formula; symmetry; system; method; remark; result
magnesia; -; Hf_{Mg} defect, Δμ at the growth limit of lowest defect ΔHf; r²SCAN with HSE06 band edges; -; "ΔEf(q = +2) with the Fermi energy at the VBM -7.38 eV; ΔEf(q = +1) with the Fermi energy at the VBM -1.80 eV; ΔEf(q = 0) with the Fermi energy at the VBM 4.55 eV"
Ge(TeO₃)₂; P2₁/c; Sb_{Te} defect, Δμ at the growth limit of lowest defect ΔHf; r²SCAN with HSE06 band edges; further charges may be stable; "ΔEf(q = +3) with the Fermi energy at the VBM -0.33 eV; ΔEf(q = +2) with the Fermi energy at the VBM 0.69 eV"
STO; R3̄c; Cl_{O} defect, Δμ at the growth limit of lowest defect ΔHf; r²SCAN with HSE06 band edges; "further charges may be stable; By its imaginary polar vibration the perfect crystal would distort at 0 K, and these numbers are for the undistorted form"; ΔEf(q = +1) with the Fermi energy at the VBM -0.87 eV
ilmenite-type zinc metastannate; -; Cl_{O} defect, Δμ at the growth limit of lowest defect ΔHf; r²SCAN with HSE06 band edges; further charges may be stable; ΔEf(q = +1) with the Fermi energy at the VBM -1.21 eV
ordered Hf₀.₂₅Ti₀.₇₅O₂; P1̄; Nb_{Hf} defect, Δμ at the growth limit of lowest defect ΔHf; r²SCAN with HSE06 band edges; further charges may be stable; ΔEf(q = +1) with the Fermi energy at the VBM -3.48 eV
M-fergusonite lutetium niobate; -; Ni_{Nb} defect, Δμ at the growth limit of lowest defect ΔHf; r²SCAN with HSE06 band edges; further charges may be stable; "ΔEf(q = +3) with the Fermi energy at the VBM 0.84 eV; ΔEf(q = +2) with the Fermi energy at the VBM 0.94 eV; ΔEf(q = +1) with the Fermi energy at the VBM 2.33 eV; ΔEf(q = 0) with the Fermi energy at the VBM 3.63 eV; ΔEf(q = -1) with the Fermi energy at the VBM 5.00 eV; ΔEf(q = -2) with the Fermi energy at the VBM 6.83 eV"
tetragonal barium magnesium disilicate; -; Mg_{Ba} defect, Δμ at the growth limit of lowest defect ΔHf; r²SCAN with HSE06 band edges; -; "ΔEf(q = +1) with the Fermi energy at the VBM 0.52 eV; ΔEf(q = 0) with the Fermi energy at the VBM 1.82 eV"
MgAl2TiO6; R3; Ti on Al's site, site 3a at 0 0 0.21, in the growth that favours it most; r²SCAN with HSE06 band edges; -; ΔEf(q = 0) with the Fermi energy at the VBM 0.39 eV
KAgO; I4/mmm; Kᵢ defect, Δμ at the growth limit of lowest defect ΔHf; r²SCAN with HSE06 band edges; -; ΔEf(q = +1) with the Fermi energy at the VBM -0.76 eV
InTa(PO₄)₂(SO₄); Cc; Mg_{In} defect, Δμ at the growth limit of lowest defect ΔHf; r²SCAN with HSE06 band edges; further charges may be stable; ΔEf(q = 0) with the Fermi energy at the VBM 1.15 eV
ordered Hf₀.₅Zr₀.₅O₂; Cmmm; Al_{Hf} defect, Δμ at the growth limit of lowest defect ΔHf; r²SCAN with HSE06 band edges; -; "ΔEf(q = +2) with the Fermi energy at the VBM 1.42 eV; ΔEf(q = 0) with the Fermi energy at the VBM 2.35 eV; ΔEf(q = -1) with the Fermi energy at the VBM 3.24 eV"
AgInTe2; I-42d; interstitial In, in the growth that favours it most; r²SCAN+rVV10 with HSE06 band edges; -; ΔEf(q = +3) with the Fermi energy at the VBM 0.36 eV
CaMg(AsO4)F; C2/c; N on O's site, site 8f at 0.11 0.22 0.62, in the growth that favours it most; r²SCAN with HSE06 band edges; -; ΔEf(q = +2) with the Fermi energy at the VBM -0.08 eV
TbTaO4; C2/c; interstitial Ta, in the growth that favours it most; r²SCAN with HSE06 band edges; further charges may be stable; ΔEf(q = +1) with the Fermi energy at the VBM 0.54 eV
silicon disulfide; P2₁/c; Mn_{Si} defect, Δμ at the growth limit of lowest defect ΔHf; r²SCAN+rVV10 with HSE06 band edges; -; ΔEf(q = +1) with the Fermi energy at the VBM 0.86 eV
double perovskite Ba2ScTaO6; Fm-3m; La on Ba's site, in the growth that favours it most; r²SCAN with HSE06 band edges; further charges may be stable; ΔEf(q = +1) with the Fermi energy at the VBM -3.62 eV
BaV2TeO8; P21/c; Mo on V's site, site 4e at 0.49 0.16 0.41, in the growth that favours it most; r²SCAN with HSE06 band edges; -; "ΔEf(q = +1) with the Fermi energy at the VBM -1.48 eV; ΔEf(q = 0) with the Fermi energy at the VBM 1.17 eV; ΔEf(q = -1) with the Fermi energy at the VBM 4.33 eV"
Sr2InNbO6; P21/c; Nb vacancy, in the growth that favours it most; r²SCAN with HSE06 band edges; -; "ΔEf(q = +2) with the Fermi energy at the VBM 3.48 eV; ΔEf(q = 0) with the Fermi energy at the VBM 7.11 eV; ΔEf(q = -1) with the Fermi energy at the VBM 8.85 eV"
barium magnesium carbonate; R3̄c; La_{Ba} defect, Δμ at the growth limit of lowest defect ΔHf; r²SCAN with HSE06 band edges; further charges may be stable; "ΔEf(q = +1) with the Fermi energy at the VBM -2.20 eV; ΔEf(q = 0) with the Fermi energy at the VBM 2.60 eV; ΔEf(q = -1) with the Fermi energy at the VBM 7.28 eV; ΔEf(q = -2) with the Fermi energy at the VBM 13.10 eV; ΔEf(q = -3) with the Fermi energy at the VBM 18.82 eV"
Ca2Zr3O8; C2/m; V on Zr's site, site 4h at 0 0.26 0.5, in the growth that favours it most; r²SCAN with HSE06 band edges; -; "ΔEf(q = +1) with the Fermi energy at the VBM -2.57 eV; ΔEf(q = 0) with the Fermi energy at the VBM 0.31 eV; ΔEf(q = -1) with the Fermi energy at the VBM 4.00 eV; ΔEf(q = -2) with the Fermi energy at the VBM 8.67 eV"
Ca3Al3NbSi2O14; P321; Pr on Ca's site, in the growth that favours it most; r²SCAN with HSE06 band edges; further charges may be stable; ΔEf(q = 0) with the Fermi energy at the VBM 0.58 eV
CdBeTe₂; I4̄2d; Teᵢ defect, Δμ at the growth limit of lowest defect ΔHf; r²SCAN+rVV10 with HSE06 band edges; -; ΔEf(q = -2) with the Fermi energy at the VBM 6.83 eV
ScVO₂(SeO₃)₂; P2₁/c; Scᵢ defect, Δμ at the growth limit of lowest defect ΔHf; r²SCAN with HSE06 band edges; further charges may be stable; ΔEf(q = +2) with the Fermi energy at the VBM -0.28 eV
wollastonite-type calcium metagermanate; -; La_{Ca} defect, 2i site at (0.26, 0.43, 0.71), under the growth conditions most favorable for the defect; r²SCAN with HSE06 band edges; -; ΔEf(q = 0) with the Fermi energy at the VBM 1.32 eV